Relaxed structures from a DFT study of Si on Au's site at the coherent twin boundary on (111) in Au (Fm-3m)

They can include metastable forms, forms that only their symmetry keeps from distorting, and reference structures, such as a clean host or a free molecule. Many lattices were held, and may come from another functional. Learned potentials proposed many of the starting structures, and made any amorphous part.

A periodic cell with the fault and a point defect at one site (167 Au and 1 Si atoms), relaxed in r2SCAN:
168
Lattice="8.7537 -5.054 0 0 10.108 0 0 0 33.4169" pbc="T T T"
Au 5.842 -3.373 2.365
Au 1.456 -0.841 2.37
Au 4.379 -0.844 2.352
Au 7.295 -0.84 2.352
Au 0 1.682 2.37
Au 2.912 1.681 2.365
Au 5.834 1.684 2.352
Au 1.459 4.214 2.352
Au 4.375 4.21 2.352
Au 7.297 4.213 2.37
Au 0 6.746 2.365
Au 2.92 6.738 2.352
Au 2.93 -1.691 4.733
Au 5.842 -1.687 4.738
Au 4.372 0.838 4.738
Au 7.294 0.849 4.738
Au 0 3.383 4.733
Au 2.912 3.367 4.738
Au 5.824 3.362 4.733
Au 1.46 5.903 4.738
Au 4.382 5.892 4.738
Au 7.314 -4.223 4.782
Au 1.44 0.831 4.782
Au 0 8.445 4.782
Au 4.382 -2.53 7.132
Au 7.314 -2.549 7.132
Si 0 0 7.132
Au 2.889 -0.006 7.132
Au 5.836 0 7.132
Au 1.44 2.505 7.132
Au 4.372 2.524 7.132
Au 7.304 2.555 7.132
Au 5.864 5.048 7.132
Au 0 5.06 7.132
Au 2.918 5.054 7.132
Au 1.45 7.609 7.132
Au 7.314 -4.223 9.482
Au 2.93 -1.691 9.53
Au 5.842 -1.687 9.525
Au 1.44 0.831 9.482
Au 4.372 0.838 9.525
Au 7.294 0.849 9.525
Au 0 3.383 9.53
Au 2.912 3.367 9.525
Au 5.824 3.362 9.53
Au 1.46 5.903 9.525
Au 4.382 5.892 9.525
Au 0 8.445 9.482
Au 5.842 -3.373 11.899
Au 1.456 -0.841 11.893
Au 4.379 -0.844 11.912
Au 7.295 -0.84 11.912
Au 0 1.682 11.893
Au 2.912 1.681 11.899
Au 5.834 1.684 11.912
Au 1.459 4.214 11.912
Au 4.375 4.21 11.912
Au 7.297 4.213 11.893
Au 0 6.746 11.899
Au 2.92 6.738 11.912
Au 4.379 -2.528 14.293
Au 7.297 -2.529 14.287
Au 0 0 14.287
Au 2.915 0 14.287
Au 5.836 0 14.294
Au 1.457 2.525 14.287
Au 4.375 2.526 14.293
Au 7.296 2.53 14.287
Au 0 5.056 14.293
Au 2.918 5.054 14.294
Au 5.839 5.053 14.287
Au 1.458 7.584 14.287
Au 7.295 -4.212 16.674
Au 2.917 -1.684 16.673
Au 5.838 -1.685 16.674
Au 1.459 0.842 16.674
Au 4.375 0.841 16.674
Au 7.294 0.844 16.674
Au 0 3.368 16.673
Au 2.916 3.369 16.674
Au 5.837 3.37 16.673
Au 1.459 5.898 16.674
Au 4.378 5.895 16.674
Au 0 8.423 16.674
Au 5.835 -3.369 19.059
Au 1.459 -0.843 19.06
Au 4.377 -0.842 19.059
Au 7.295 -0.842 19.059
Au 0 1.685 19.06
Au 2.918 1.685 19.059
Au 5.836 1.685 19.059
Au 1.459 4.212 19.059
Au 4.377 4.212 19.059
Au 7.294 4.211 19.06
Au 0 6.738 19.059
Au 2.918 6.739 19.059
Au 4.377 -2.527 21.445
Au 7.295 -2.527 21.443
Au 0 0 21.446
Au 2.918 0 21.443
Au 5.836 0 21.443
Au 1.459 2.527 21.443
Au 4.377 2.527 21.445
Au 7.295 2.527 21.443
Au 0 5.054 21.445
Au 2.918 5.054 21.443
Au 5.836 5.054 21.443
Au 1.459 7.581 21.443
Au 7.293 -4.211 23.84
Au 2.916 -1.683 23.84
Au 5.836 -1.684 23.84
Au 1.461 0.843 23.84
Au 4.378 0.842 23.84
Au 7.294 0.842 23.84
Au 0 3.367 23.84
Au 2.918 3.37 23.84
Au 5.838 3.371 23.84
Au 1.46 5.896 23.84
Au 4.376 5.896 23.84
Au 0 8.421 23.84
Au 4.377 -2.527 26.236
Au 7.295 -2.527 26.237
Au 0 0 26.234
Au 2.918 0 26.237
Au 5.836 0 26.237
Au 1.459 2.527 26.237
Au 4.377 2.527 26.236
Au 7.295 2.527 26.237
Au 0 5.054 26.236
Au 2.918 5.054 26.237
Au 5.836 5.054 26.237
Au 1.459 7.581 26.237
Au 5.835 -3.369 28.621
Au 1.459 -0.843 28.621
Au 4.377 -0.842 28.622
Au 7.295 -0.842 28.622
Au 0 1.685 28.621
Au 2.918 1.685 28.621
Au 5.836 1.685 28.622
Au 1.459 4.212 28.622
Au 4.377 4.212 28.622
Au 7.294 4.211 28.621
Au 0 6.738 28.621
Au 2.918 6.739 28.622
Au 7.295 -4.212 31.006
Au 2.917 -1.684 31.007
Au 5.838 -1.685 31.007
Au 1.459 0.842 31.006
Au 4.375 0.841 31.007
Au 7.294 0.844 31.007
Au 0 3.368 31.007
Au 2.916 3.369 31.007
Au 5.837 3.37 31.007
Au 1.459 5.898 31.007
Au 4.378 5.895 31.007
Au 0 8.423 31.006
Au 4.379 -2.528 33.388
Au 7.297 -2.529 33.394
Au 0 0 33.393
Au 2.915 0 33.394
Au 5.836 0 33.387
Au 1.457 2.525 33.394
Au 4.375 2.526 33.388
Au 7.296 2.53 33.394
Au 0 5.056 33.388
Au 2.918 5.054 33.387
Au 5.839 5.053 33.394
Au 1.458 7.584 33.394

A periodic cell with the fault and a point defect at one site (167 Au and 1 Si atoms), relaxed in r2SCAN:
168
Lattice="8.7537 -5.054 0 0 10.108 0 0 0 33.4169" pbc="T T T"
Au 4.387 -0.848 2.346
Au 1.459 4.223 2.346
Au 7.285 4.206 2.346
Au 5.841 -3.373 2.357
Au 1.459 -0.821 2.385
Au 7.301 -0.845 2.357
Au 0.019 1.674 2.385
Au 2.899 1.674 2.385
Au 5.83 1.681 2.357
Au 4.371 4.209 2.357
Au 0 6.745 2.357
Au 2.918 6.745 2.357
Au 7.329 -4.211 4.738
Au 2.901 -1.655 4.738
Au 5.836 -1.685 4.736
Si 1.459 0.842 4.742
Au 4.342 0.842 4.738
Au 7.295 0.842 4.735
Au 0.017 3.339 4.738
Au 2.901 3.339 4.738
Au 5.836 3.369 4.736
Au 1.459 5.897 4.736
Au 4.377 5.896 4.735
Au 0.017 8.453 4.738
Au 4.373 -2.524 7.126
Au 7.285 -2.521 7.141
Au 0.016 0.009 7.103
Au 2.902 0.009 7.103
Au 5.831 0.002 7.126
Au 1.459 2.508 7.103
Au 4.386 2.533 7.141
Au 7.299 2.53 7.126
Au 0 5.049 7.126
Au 2.918 5.049 7.126
Au 5.84 5.056 7.126
Au 1.459 7.57 7.141
Au 7.297 -4.213 9.521
Au 2.918 -1.682 9.521
Au 5.833 -1.683 9.526
Au 1.459 0.842 9.519
Au 4.375 0.84 9.521
Au 7.295 0.842 9.522
Au 0.003 3.368 9.521
Au 2.915 3.368 9.521
Au 5.839 3.371 9.526
Au 1.459 5.893 9.526
Au 4.377 5.896 9.522
Au 0 8.426 9.521
Au 5.835 -3.369 11.907
Au 1.459 -0.841 11.905
Au 4.376 -0.842 11.908
Au 7.294 -0.842 11.907
Au 0.001 1.684 11.905
Au 2.917 1.684 11.905
Au 5.836 1.685 11.907
Au 1.459 4.21 11.908
Au 4.377 4.212 11.907
Au 7.296 4.212 11.908
Au 0 6.738 11.907
Au 2.918 6.738 11.907
Au 4.376 -2.527 14.291
Au 7.296 -2.528 14.29
Au 0 0 14.293
Au 2.918 0 14.293
Au 5.835 0.001 14.291
Au 1.459 2.527 14.293
Au 4.376 2.526 14.29
Au 7.296 2.527 14.291
Au 0 5.053 14.291
Au 2.918 5.053 14.291
Au 5.836 5.055 14.291
Au 1.459 7.582 14.29
Au 7.295 -4.212 16.677
Au 2.918 -1.685 16.677
Au 5.836 -1.685 16.674
Au 1.459 0.842 16.677
Au 4.377 0.842 16.677
Au 7.295 0.842 16.675
Au 0 3.369 16.677
Au 2.918 3.369 16.677
Au 5.836 3.369 16.674
Au 1.459 5.897 16.674
Au 4.377 5.896 16.675
Au 0 8.423 16.677
Au 5.836 -3.369 19.06
Au 1.459 -0.842 19.062
Au 4.377 -0.842 19.061
Au 7.295 -0.843 19.06
Au 0 1.685 19.062
Au 2.918 1.685 19.062
Au 5.836 1.685 19.06
Au 1.459 4.211 19.061
Au 4.377 4.211 19.06
Au 7.295 4.212 19.061
Au 0 6.738 19.06
Au 2.918 6.738 19.06
Au 7.295 -2.527 21.445
Au 2.919 -0.001 21.445
Au 5.836 0.001 21.445
Au 8.753 0 21.445
Au 1.459 2.528 21.445
Au 4.377 2.527 21.445
Au 7.296 2.526 21.445
Au 2.919 5.054 21.445
Au 5.836 5.055 21.445
Au 8.753 5.053 21.445
Au 1.459 7.581 21.445
Au 4.376 7.58 21.445
Au 7.295 -4.212 23.842
Au 2.918 -1.684 23.842
Au 5.836 -1.685 23.841
Au 1.459 0.842 23.839
Au 4.376 0.842 23.842
Au 7.295 0.842 23.842
Au 0 3.369 23.842
Au 2.918 3.369 23.842
Au 5.836 3.369 23.841
Au 1.459 5.897 23.841
Au 4.377 5.896 23.842
Au 0 8.424 23.842
Au 4.377 -2.527 26.237
Au 7.295 -2.527 26.236
Au 0 0 26.236
Au 2.918 0 26.236
Au 5.836 0 26.237
Au 1.459 2.527 26.236
Au 4.377 2.527 26.236
Au 7.295 2.527 26.237
Au 0 5.054 26.237
Au 2.918 5.054 26.237
Au 5.836 5.054 26.237
Au 1.459 7.581 26.236
Au 5.837 -3.37 28.622
Au 1.459 -0.843 28.621
Au 4.376 -0.842 28.621
Au 7.296 -0.843 28.622
Au 0 1.685 28.621
Au 2.918 1.685 28.621
Au 5.835 1.684 28.622
Au 1.459 4.211 28.621
Au 4.376 4.211 28.622
Au 7.296 4.212 28.621
Au 0 6.74 28.622
Au 2.918 6.74 28.622
Au 7.296 -4.212 31.008
Au 2.918 -1.684 31.008
Au 5.836 -1.684 31.005
Au 1.459 0.842 31.004
Au 4.376 0.842 31.008
Au 7.295 0.842 31.002
Au 0.001 3.369 31.008
Au 2.917 3.369 31.008
Au 5.836 3.369 31.005
Au 1.459 5.896 31.005
Au 4.377 5.896 31.002
Au 0 8.424 31.008
Au 4.379 -2.529 33.387
Au 7.299 -2.529 33.393
Au 0.002 0.001 33.394
Au 2.916 0.001 33.394
Au 5.838 -0.001 33.387
Au 1.459 2.525 33.394
Au 4.373 2.524 33.393
Au 7.293 2.525 33.387
Au -0.001 5.056 33.387
Au 2.919 5.056 33.387
Au 5.833 5.053 33.387
Au 1.459 7.586 33.393

A periodic cell with the fault and a point defect at one site (167 Au and 1 Si atoms), relaxed in r2SCAN:
168
Lattice="8.7537 -5.054 0 0 10.108 0 0 0 33.4169" pbc="T T T"
Au 2.918 0.023 0.004
Au 1.479 2.515 0.004
Au 4.357 2.515 0.004
Au 5.836 -3.369 2.352
Au 1.476 -0.812 2.353
Au 4.36 -0.812 2.353
Au 7.296 -0.843 2.352
Au 0.034 1.684 2.353
Si 2.918 1.685 2.362
Au 5.801 1.684 2.353
Au 1.476 4.182 2.353
Au 4.359 4.182 2.353
Au 7.294 4.211 2.352
Au 0 6.739 2.352
Au 2.918 6.74 2.352
Au 7.303 -4.204 4.728
Au 5.825 -1.681 4.728
Au 8.736 -1.675 4.747
Au 7.287 0.85 4.728
Au 1.478 0.853 4.703
Au 4.358 0.853 4.703
Au 2.918 3.347 4.703
Au 5.853 3.379 4.747
Au 1.457 5.886 4.728
Au 4.379 5.886 4.728
Au 0.01 8.427 4.728
Au 2.918 8.403 4.747
Au 7.291 -2.527 7.13
Au 0.003 0.002 7.119
Au 2.918 0.003 7.119
Au 5.833 0.002 7.119
Au 8.752 0.003 7.13
Au 1.461 2.526 7.119
Au 4.375 2.526 7.119
Au 7.298 2.526 7.13
Au 2.918 5.051 7.119
Au 5.837 5.057 7.13
Au 1.457 7.578 7.13
Au 4.379 7.578 7.13
Au 7.297 -4.211 9.523
Au 2.918 -1.684 9.519
Au 5.834 -1.683 9.523
Au 1.46 0.843 9.518
Au 4.376 0.843 9.518
Au 7.293 0.843 9.523
Au 0.001 3.369 9.519
Au 2.918 3.368 9.518
Au 5.835 3.369 9.519
Au 1.459 5.894 9.523
Au 4.377 5.894 9.523
Au 0.001 8.425 9.523
Au 5.836 -3.369 11.906
Au 1.459 -0.841 11.906
Au 4.377 -0.841 11.906
Au 7.296 -0.843 11.905
Au 0.001 1.684 11.906
Au 2.918 1.685 11.908
Au 5.835 1.684 11.906
Au 1.46 4.211 11.906
Au 4.376 4.211 11.906
Au 7.294 4.211 11.905
Au 0 6.739 11.906
Au 2.918 6.74 11.905
Au 4.377 -2.527 14.29
Au 7.295 -2.527 14.29
Au 0.001 0.001 14.291
Au 2.918 0 14.293
Au 5.835 0.001 14.291
Au 1.459 2.527 14.293
Au 4.377 2.527 14.293
Au 7.295 2.527 14.29
Au 0 5.054 14.29
Au 2.918 5.053 14.291
Au 5.836 5.054 14.29
Au 1.459 7.581 14.29
Au 7.295 -4.211 16.675
Au 2.918 -1.685 16.677
Au 5.835 -1.685 16.675
Au 1.459 0.842 16.679
Au 4.377 0.842 16.679
Au 7.295 0.843 16.675
Au 0 3.369 16.677
Au 2.918 3.37 16.679
Au 5.836 3.369 16.677
Au 1.458 5.896 16.675
Au 4.378 5.896 16.675
Au 0.001 8.423 16.675
Au 5.836 -3.369 19.061
Au 1.459 -0.843 19.062
Au 4.377 -0.843 19.062
Au 7.294 -0.842 19.062
Au -0.001 1.685 19.062
Au 2.918 1.685 19.063
Au 5.837 1.685 19.062
Au 1.458 4.212 19.062
Au 4.377 4.212 19.062
Au 7.295 4.212 19.062
Au 0 6.739 19.061
Au 2.918 6.738 19.062
Au 4.377 -2.527 21.447
Au 7.295 -2.528 21.447
Au 0 0 21.448
Au 2.918 0 21.446
Au 5.836 0 21.448
Au 1.459 2.527 21.446
Au 4.377 2.527 21.446
Au 7.295 2.526 21.447
Au 0 5.054 21.447
Au 2.918 5.054 21.448
Au 5.835 5.054 21.447
Au 1.458 7.581 21.447
Au 7.294 -4.212 23.845
Au 2.918 -1.684 23.843
Au 5.836 -1.685 23.845
Au 1.459 0.842 23.843
Au 4.377 0.842 23.843
Au 7.295 0.842 23.845
Au 0.001 3.369 23.843
Au 2.918 3.369 23.843
Au 5.835 3.369 23.843
Au 1.459 5.897 23.845
Au 4.377 5.897 23.845
Au 0 8.423 23.845
Au 4.377 -2.525 26.24
Au 7.297 -2.528 26.24
Au 0.001 0.001 26.239
Au 2.918 0 26.241
Au 5.835 0.001 26.239
Au 1.459 2.527 26.241
Au 4.377 2.527 26.241
Au 7.293 2.526 26.24
Au 0.002 5.053 26.24
Au 2.918 5.052 26.239
Au 5.834 5.053 26.24
Au 1.459 7.583 26.24
Au 5.836 -3.369 28.618
Au 1.459 -0.841 28.628
Au 4.376 -0.841 28.628
Au 7.295 -0.843 28.622
Au 0.001 1.684 28.628
Au 2.918 1.685 28.624
Au 5.834 1.684 28.628
Au 1.46 4.211 28.628
Au 4.376 4.211 28.628
Au 7.294 4.211 28.622
Au 0 6.739 28.618
Au 2.918 6.739 28.622
Au 2.918 -1.678 31.014
Au 5.839 -1.688 31.003
Au 1.461 0.844 31.016
Au 4.375 0.844 31.016
Au 7.299 0.841 31.003
Au 0.006 3.366 31.014
Au 2.918 3.367 31.016
Au 5.83 3.366 31.014
Au 8.75 3.366 31.003
Au 1.458 5.901 31.003
Au 4.378 5.901 31.003
Au 7.29 5.895 31.003
Au 4.379 -2.515 33.393
Au 7.304 -2.535 33.393
Au 5.853 -0.01 33.376
Au 7.286 2.519 33.393
Au 0.011 5.05 33.393
Au 5.825 5.05 33.393
Au 8.736 5.044 33.376
Au 2.918 5.074 33.376
Au 1.457 7.593 33.393

A periodic cell with the fault and a point defect at one site (167 Au and 1 Si atoms), relaxed in r2SCAN:
168
Lattice="8.7537 -5.054 0 0 10.108 0 0 0 33.4169" pbc="T T T"
Au 7.292 -0.855 2.346
Au 1.439 -0.831 2.32
Au 4.368 -0.834 2.346
Au 0 1.662 2.32
Au 5.848 1.688 2.346
Au 1.462 4.199 2.346
Au 4.386 4.22 2.346
Au 7.315 4.223 2.32
Au 2.906 6.742 2.346
Au 5.817 -3.359 2.364
Au 2.937 1.695 2.364
Au 0 6.717 2.364
Au 7.297 -4.213 4.725
Au 2.912 -1.681 4.725
Au 5.832 -1.681 4.737
Au 1.457 0.841 4.725
Au 4.382 0.844 4.737
Au 7.293 0.838 4.737
Au 0 3.363 4.725
Au 2.921 3.373 4.737
Au 5.842 3.373 4.725
Au 1.46 5.891 4.737
Au 4.372 5.898 4.737
Au 0 8.426 4.725
Au 4.376 -2.527 7.129
Au 7.295 -2.529 7.123
Au 0 0 7.129
Au 2.916 0 7.123
Au 5.836 0 7.133
Au 1.458 2.525 7.123
Au 4.377 2.527 7.129
Au 7.296 2.528 7.123
Au 0 5.053 7.129
Au 2.918 5.054 7.133
Au 5.837 5.054 7.123
Au 1.458 7.582 7.123
Au 7.294 -4.211 9.523
Au 2.916 -1.684 9.519
Au 5.837 -1.685 9.522
Au 1.459 0.843 9.523
Au 4.376 0.841 9.522
Au 7.295 0.844 9.522
Au 0 3.367 9.519
Au 2.916 3.369 9.522
Au 5.838 3.37 9.519
Au 1.459 5.898 9.522
Au 4.378 5.895 9.522
Au 0 8.423 9.523
Au 5.835 -3.369 11.908
Au 1.459 -0.842 11.908
Au 4.376 -0.842 11.906
Au 7.295 -0.843 11.906
Au 0 1.685 11.908
Au 2.918 1.685 11.908
Au 5.836 1.685 11.906
Au 1.459 4.211 11.906
Au 4.378 4.212 11.906
Au 7.295 4.211 11.908
Au 0 6.738 11.908
Au 2.917 6.739 11.906
Au 4.376 -2.527 14.294
Au 7.295 -2.527 14.293
Au 0 0 14.295
Au 2.918 0 14.293
Au 5.836 0 14.291
Au 1.459 2.527 14.293
Au 4.377 2.527 14.294
Au 7.295 2.527 14.293
Au 0 5.053 14.294
Au 2.918 5.054 14.291
Au 5.836 5.054 14.293
Au 1.459 7.581 14.293
Au 7.294 -4.211 16.679
Au 2.917 -1.684 16.679
Au 5.837 -1.684 16.678
Au 1.46 0.843 16.679
Au 4.377 0.841 16.678
Au 7.294 0.843 16.678
Au 0 3.368 16.679
Au 2.917 3.37 16.678
Au 5.837 3.37 16.679
Au 1.46 5.897 16.678
Au 4.376 5.895 16.678
Au 0 8.422 16.679
Au 5.836 -3.369 19.063
Au 1.458 -0.842 19.063
Au 4.377 -0.842 19.064
Au 7.295 -0.842 19.064
Au 0 1.684 19.063
Au 2.918 1.685 19.063
Au 5.836 1.685 19.064
Au 1.459 4.212 19.064
Au 4.377 4.212 19.064
Au 7.295 4.212 19.063
Au 0 6.738 19.063
Au 2.918 6.739 19.064
Au 4.378 -2.527 21.45
Au 7.295 -2.526 21.447
Au 0 0 21.449
Au 2.918 0 21.447
Au 1.459 2.528 21.447
Au 4.376 2.527 21.45
Au 7.294 2.527 21.447
Au 0 5.055 21.45
Au 5.835 5.054 21.447
Au 1.459 7.581 21.447
Au 5.836 0 21.45
Au 2.918 5.054 21.45
Au 7.295 -4.212 23.844
Au 2.917 -1.684 23.844
Au 5.839 -1.686 23.846
Au 1.459 0.842 23.844
Au 4.374 0.84 23.846
Au 7.295 0.846 23.846
Au 0 3.368 23.844
Au 2.915 3.368 23.846
Au 5.837 3.37 23.844
Au 1.459 5.9 23.846
Au 4.38 5.894 23.846
Au 0 8.423 23.844
Au 4.377 -2.527 26.238
Au 7.296 -2.528 26.244
Au 0 0 26.24
Au 2.916 0 26.244
Au 5.836 0 26.233
Au 1.458 2.526 26.244
Au 4.377 2.527 26.238
Au 7.295 2.528 26.244
Au 0 5.054 26.238
Au 2.918 5.054 26.233
Au 5.837 5.054 26.244
Au 1.458 7.582 26.244
Au 5.842 -3.373 28.631
Au 1.457 -0.841 28.631
Au 4.382 -0.844 28.618
Au 7.294 -0.837 28.618
Au 0 1.682 28.631
Au 2.911 1.681 28.631
Au 5.832 1.681 28.618
Au 1.46 4.217 28.618
Au 4.372 4.21 28.618
Au 7.297 4.213 28.631
Au 0 6.746 28.631
Au 2.922 6.735 28.618
Au 7.315 -4.223 31.037
Au 2.936 -1.695 30.992
Au 5.848 -1.689 31.009
Au 1.439 0.831 31.037
Au 4.368 0.834 31.009
Au 7.292 0.855 31.009
Au 0 3.391 30.992
Au 2.906 3.365 31.009
Au 5.817 3.359 30.992
Au 1.461 5.909 31.009
Au 4.386 5.888 31.009
Au 0 8.447 31.037
Au 7.312 -2.557 33.387
Au 4.377 -2.527 33.386
Si 0 0 33.388
Au 2.883 0 33.387
Au 5.836 0 33.386
Au 1.442 2.497 33.387
Au 4.377 2.527 33.386
Au 7.312 2.557 33.387
Au 0 5.054 33.386
Au 2.918 5.054 33.386
Au 5.871 5.054 33.387
Au 1.442 7.611 33.387
